Computed values

We ran PBEsol + transition-state theory with r²SCAN vibrations on the vacancy formed by removing one surface Si atom from Si-terminated C11b MoSi$_{2}$(101) (most stable bulk-truncated termination) (remark: the same calculation in r2SCAN missed its lab check on pure metals' adatoms; this ideal face wouldn't be stable in equilibrium; may not be converged with the cell's size) and found that its decimal logarithm of the thickness-weighted surface mass diffusivity δD in cm³/s at 100 °C, across [010], in the stoichiometric crystal is -51.1, its decimal logarithm of the thickness-weighted surface mass diffusivity δD in cm³/s at 300 °C, across [010], in the stoichiometric crystal is -36.2 and its decimal logarithm of the thickness-weighted surface mass diffusivity δD in cm³/s at 400 °C, across [010], in the stoichiometric crystal is -32.1.